First-principles data

- hafnon (HfO4Si), nearest-neighbor Y_Hf–H_i pair, charge 0: DFT (r2SCAN) Bader charge of one O atom 2.9 Å from the defect center -1.50 e, Bader charge of one O atom 3.0 Å from the defect center -1.50 e, Bader charge of one Hf atom 3.1 Å from the defect center 2.73 e, O Bader charge averaged over 2 atoms located 3.2 Å from the center of the defect -1.49 e, Bader charge of one O atom 3.3 Å from the defect center -1.50 e, Bader charge of one O atom 3.5 Å from the defect center -1.49 e